Calculated properties

crystal; method; remark; downhill hop rate across the step edge, per path, 25 °C [s⁻¹]; downhill hop rate across the step edge, per path, 100 °C [s⁻¹]; downhill hop rate across the step edge, per path, 250 °C [s⁻¹]; downhill hop rate across the step edge, per path, 400 °C [s⁻¹]
single Au adatom at an A step (with a square microfacet) of Cu(111); transition-state theory on PBEsol with r2SCAN+rVV10's prefactor; the same calculation in r2SCAN+rVV10 missed its lab check on barriers; 4000; 200000; 1.8e+07; 2.1e+08
single Ir adatom at a B-type step on Ir(111) with Zn in every other edge site; transition-state theory on PBEsol with r2SCAN+rVV10's prefactor; "the same calculation in r2SCAN+rVV10 missed its lab check on barriers; the adatom is metastable, as it's lower once it enters or rearranges the surface; the added element's arrangement is assumed"; 1.4e-08; 0.00016; 6.4; 2300
isolated Sb adatom at a close-packed step edge of Mo(110); transition-state theory on r2SCAN+rVV10; "this method missed its lab check on barriers; the slab's magnetism may be an artefact"; 0.0016; 1.7; 4700; 380000
isolated Rh adatom at an Cu-alloyed A-type step edge on Rh(111) (Cu in alternate edge sites); transition-state theory on PBEsol; "the same calculation in r2SCAN+rVV10 missed its lab check on barriers; the added element's arrangement is assumed"; 9.9e-06; 0.029; 260; 41000